Simulation summary

ordered Ba₀.₅Sr₀.₅Mg₂Bi₂ [P-3m1, #164], superlattice period 1 + 1 / MACE-MPA-0 (machine-learned potential) / ΔE_f -0.60 eV per atom
LiNaTe [P4/nmm, #129] / PBEsol / density ρ 3.553 g/cm^3 / average nearest-neighbor distance ⟨d_NN⟩ 2.903 Å / a-axis lattice constant 4.490 Å / c lattice constant 7.305 Å / mean bond length at the Na site for 9-fold coordination 3.309 Å